Computed values

1. Cd2ZnS3 in Cmc21, #36, temperature: 600, bands: hse06, carriers: electrons, doping: 19: strained cells' levels (r2SCAN, without spin-orbit coupling) deformation potential constant E1 for electrons 4.9 eV